Simulation summary

SrLaAuSTe2 [Cmcm] by r²SCAN -> cell parameter a 4.414 Å, b 14.66 Å, c lattice constant 10.92 Å
omega-phase Ti, (10-11)-oriented surface, 15.9 Å film by GGA-PBEsol -> calculated Eg 0.00 eV; vs experiment: bulk Ti (hexagonal): band gap 0 eV (a metal, no gap)
Al3PAsSb [No. 156], S substituting for As (SAs) (site 1 of 2), 1 in 8 by GGA-PBEsol -> calculated E_LUMO − E_HOMO 0.000 eV
Ta2Mo2SSe6I [No. 6], close pair by HSE03 (remark: doubtful: the average over energy may be far from the value at the Fermi level itself, and can even change the other way) -> average DOS within approximately ±0.4 eV of the Fermi level 0.307 states/eV per atom
Y2Co12P7 [No. 174], S substituting for P (SP) (site 1 of 3), 1 in 14 by PET-OMat-S (machine-learned potential) -> substitutional energy 0.85 eV
VCrCl4I2 [C2/m] by HSE12 (remark: not the ground state) -> net magnetization 0.62 μ_B/atom
FePtNi [No. 5], (100)-oriented surface, 8.5 Å film by GGA-PBEsol -> average DOS within approximately ±0.2 eV of the Fermi level 0.989 states/eV per atom, spin polarization near the Fermi level -63.27 %, largest atomic spin magnetic moment 3.031 Bohr magnetons
Ti5Ru [No. 194] by GGA-PBEsol -> average DOS within approximately ±0.4 eV of the Fermi level 1.411 states/eV per atom, G_VRH 42.09 GPa, polycrystalline Young's modulus (Hill) 114.6 GPa, C11 187.3 GPa, C12 95.50 GPa, C13 118.0 GPa
HfNb7C6Si2 [P3m1], W substituting for Nb (site 5 of 7), 14.3% W by MGGAC -> average DOS within approximately ±0.4 eV of the Fermi level 0.352 states/eV per atom
Nb2Co3Al [No. 194] by BEEF-vdW -> ΔHf -0.28 eV per atom
MoIr5 [No. 12], (010)-oriented surface, 3.8 Å film by r²SCAN -> mean nearest-neighbour (NN) spacing 2.533 Å, slab thickness d between the centres of the outermost atoms 1.760 Å, min. internuclear distance 2.521 Å
Au3Ag2In2 [No. 2], (001)-oriented surface, 19.8 Å film by WC (remark: doubtful: it includes the strain energy of another functional's geometry) -> γ_surf 1.07 J/m2
AuIn2 [Fm-3m], Sr substituting for In, 1 in 16 by WC (remark: doubtful: it includes the strain energy of another functional's geometry) -> substitutional energy -0.71 eV
Tl2SnO3 [No. 62] by r2SCAN+rVV10 -> calculated widest band gap in the vicinity of the Fermi level 1.456 eV, calculated E_LUMO − E_HOMO 1.456 eV
Ti2Te3 [No. 148] by r²SCAN -> average DOS within approximately ±0.4 eV of the Fermi level 0.735 states/eV per atom
Fe2Co3Pt5 [No. 123] by GGA-PBEsol -> compression modulus 243 GPa
CdHg3Se4 [No. 121], As substituting for Se (AsSe), 1 in 16 by DFT-LDA (remark: doubtful: it includes the strain energy of another functional's geometry) -> substitutional energy 1.21 eV
Bi3AsS6 [No. 36], Sb substituting for S (SbS) (next to 1 As and 3 Bi), 1 in 24 by r2SCAN+D3(BJ)-ATM (remark: doubtful) -> calculated widest band gap in the vicinity of the Fermi level 0.598 eV
AlGa3P2Sb2 [No. 6] by GGA-PBEsol -> compression modulus 65 GPa
Li6NCl3 [No. 164] by r²SCAN -> harmonic average of the effective mass of holes over crystal directions 1.236 mₑ
Hf3Ti2In [Cmmm], (010) surface, 13.2 Å film by DFT-LDA -> calculated Eg 0.00 eV
A15 Nb3Pt [Pm-3n], Sr substituting for Nb, 1 in 24 by r²SCAN -> average DOS within approximately ±0.4 eV of the Fermi level 0.921 states/eV per atom
BaIr [No. 194], (11-20)-oriented surface, 10.9 Å film by vdW-DF3-opt2 (remark: doubtful: it includes the strain energy of another functional's geometry) -> γ_surf 0.77 J/m2
Ga3AlP4 [I-42m], Se substituting for P, 1 in 16 by GGA-PBEsol -> calculated widest band gap in the vicinity of the Fermi level 1.232 eV, calculated E_LUMO − E_HOMO 0.000 eV
AcTlSe2 [No. 166], (11-20)-oriented surface, 11.3 Å film by HSE -> calculated Eg 1.94 eV
Ta3NbW2C3 [No. 156], neutral interstitial Ta (Ta_i), 36-atom cell, from the pure elements by PET-OMAD-S (machine-learned potential) -> defect formation energy 8.24 eV
VCuAl, (001) film, about 8 Å thick, with Mn for the outermost Cu by r²SCAN -> net magnetization 1.42 μ_B/atom
InGaAs2 [C222] by HSE -> calculated widest band gap in the vicinity of the Fermi level 0.775 eV, calculated E_LUMO − E_HOMO 0.775 eV; vs experiment: Ga0.5In0.5As (alloy, F-43m): band gap 0.72 eV (polycrystal, 300 K, direct, n = 5e16 to 2.5e18 cm-3, photoconductivity)
GeSi3 [No. 59], (001)-oriented surface, 10.9 Å film, hydrogen-capped by HSE -> electron affinity 3.51 eV
PdAg2F5 [C2/c], (100) surface, 10.0 Å film by HISS -> vacuum work function 6.35 eV
Ca4PBr5 [No. 12], (010)-oriented surface, 6.2 Å film by r2SCAN+SOC (remark: doubtful: it includes the strain energy of another functional's geometry) -> γ_surf 0.62 J/m2
TeSe2, S substituting for Se (SSe) in a sheet, 1 in 24 by r²SCAN -> ionisation energy 5.80 eV